DFT results

Q: What does r²SCAN give for the (1 0 0) surface plane of LaRuIrB₂ [#119] (7.8 Å film)?
A: The surface formation energy is 2.17 J/m2.

Task: estimate the rVV10 result for the (0001) surface plane of Pt₂Te [#194] (17.4 Å film).
Answer: surface formation energy 1.99 J/m2

Q: What does r²SCAN give for the (1 0 1) surface plane of WNi₄ [#87] (9.0 Å film)?
A: The surface formation energy is 3.12 J/m2.

Q: What does PET-MAD-S 1.6 (machine-learned potential) give for the (1 0 0) surface plane of SrPtZn [#129] (6.5 Å film)?
A: The surface formation energy is 0.94 J/m2.

Q: What does PET-OMat-S (machine-learned potential) give for the (0 1 0) surface plane of HfSiC₂ [#26] (12.4 Å film)?
A: The surface formation energy is 1.85 J/m2.

Q: What does GGA-PBEsol give for the (010) surface of PtPdTe2Se2 [P21/c] (13.0 Å film)?
A: The surface formation energy is 0.45 J/m2.

Q: What does HSE give for the (0 1 0) surface plane of Bi₂Te₂Se [#11] (8.7 Å film) (remark: doubtful: the cells may differ in a second way, such as a distortion that only some of them made, so their differences needn't come from the stated change)?
A: The surface formation energy is 0.16 J/m2.

Task: estimate the GGA-PBEsol result for the (10-11) surface plane of Mn₃Sn₂ [#166] (17.8 Å film) (remark: not the ground state; doubtful: the cells may be in different spin or electronic states, so their differences needn't come from the stated change).
Answer: surface formation energy 1.26 J/m2

Task: estimate the r²SCAN+rVV10 result for the (1 1 0) surface plane of Co₃CuAl₄ [#123] (8.0 Å film).
Answer: surface formation energy 2.38 J/m2

Q: What does vdW-DF-cx give for the (1 0 0) surface plane of Ca₂MgNi₂ [#71] (6.2 Å film) (remark: doubtful: it includes the strain energy of another functional's geometry)?
A: The surface formation energy is 1.12 J/m2.

Task: estimate the HSE result for the (10-10) surface plane of HfAu₂Al [#194] (3.8 Å film) (remark: doubtful: it includes the strain energy of another functional's geometry).
Answer: surface formation energy 1.81 J/m2

Q: What does PET-OMat-S+D3(BJ) (machine-learned potential) give for the (1 0 0) surface plane of Ga₄NAs₂Sb [#121] (8.3 Å film) (remark: doubtful: the cells may differ in a second way, such as a distortion that only some of them made, so their differences needn't come from the stated change)?
A: The surface formation energy is 1.12 J/m2.

Q: What does HISS give for the (010) surface of Ag2GaS3 [Cc] (17.9 Å film) (remark: doubtful: it includes the strain energy of another functional's geometry)?
A: The surface formation energy is 0.48 J/m2.

Task: estimate the GGA-PBEsol result for the (1 0 1) surface plane of Ti₅Zn₄Al [#123] (8.3 Å film).
Answer: surface formation energy 2.19 J/m2

Task: estimate the HSE result for the (1 0 1) surface plane of Pd₄Te [#114] (7.9 Å film) (remark: doubtful: it includes the strain energy of another functional's geometry).
Answer: surface formation energy 1.09 J/m2

Q: What does GGA-PBEsol give for the (1 0 0) surface plane of Zr₃FeCu [#12] (7.8 Å film)?
A: The surface formation energy is 1.87 J/m2.

Q: What does HSE give for the (0 1 0) surface plane of MgY₂Te₄ [#12] (6.4 Å film)?
A: The surface formation energy is 0.54 J/m2.

Q: What does MACE-MPA-0 (machine-learned potential) give for the (11-20) surface plane of SnGe₄Se₂Te₃ [#160] (8.3 Å film)?
A: The surface formation energy is 0.15 J/m2.

Task: estimate the HSE result for the (0 0 1) surface plane of lanthanum titanium trioxide (LaTiO₃) [#12] (17.5 Å film) (remark: doubtful: it includes the strain energy of another functional's geometry).
Answer: surface formation energy 1.47 J/m2

Task: estimate the PET-OMAD-S (machine-learned potential) result for the (0 1 0) surface plane of NbCoB₂ [#62] (6.3 Å film).
Answer: surface formation energy 3.35 J/m2

Q: What does GGA-PBEsol give for the (1 1 0) surface plane of ScTiCo₂ [#225] (4.3 Å film)?
A: The surface formation energy is 1.71 J/m2.

Q: What does SCAN give for the (1 0 0) surface plane of IrGeSe [#4] (11.2 Å film) (remark: doubtful: it includes the strain energy of another functional's geometry)?
A: The surface formation energy is 1.01 J/m2.

Q: What does HSE give for the (1 1 0) surface plane of Hf₂ZrCo₃ [#123] (6.6 Å film) (remark: doubtful: it includes the strain energy of another functional's geometry)?
A: The surface formation energy is 2.30 J/m2.

Task: estimate the HSE result for the (1 1 0) surface plane of Ca₂LaNi [#99] (5.0 Å film) (remark: doubtful: it includes the strain energy of another functional's geometry).
Answer: surface formation energy 0.50 J/m2